At the rev-vdW-DF2 level, an ordered monolayer of the carboxylic acid C12H22O2 (R-COOH → RCOO* + H*, R = undec-10-enyl, H* on a surface anion) on clean AlN(10$\bar{1}$0) (4.32 molecules per nm², 2 per cell) shows a number of gauche bonds in the tails of 0 per cell, a mean number of bonds to the surface of 1.5 per molecule and a mean bond length from the molecule's O to the surface's Al of 1.84 Å.
At the rev-vdW-DF2 level, an ordered monolayer of the phosphonic acid C18H39O3P (R-PO(OH)2 → RPO3H* + ½ H2, R = octadecyl) on bare Ir(111) (3.93 molecules per nm², 1 per cell) shows a number of gauche bonds in the tails of 0 per cell, a mean number of bonds to the surface of 2 per molecule and a mean bond length from the molecule's O to the surface's Ir of 2.17 Å.
At the rev-vdW-DF2 level, an ordered monolayer of the phosphonic acid C12H24F3O3P (R-PO(OH)2 → RPO3H* + H*, R = 12,12,12-trifluorododecyl, H* on a surface anion) on bare monoclinic ZrO2(-111) (2.25 molecules per nm², 1 per cell) (remark: protons moved, so the layer isn't quite the equation's product) shows a number of gauche bonds in the tails of 0 per cell, a mean number of bonds to the surface of 3 per molecule and a mean bond length from the molecule's O to the surface's Zr of 2.19 Å.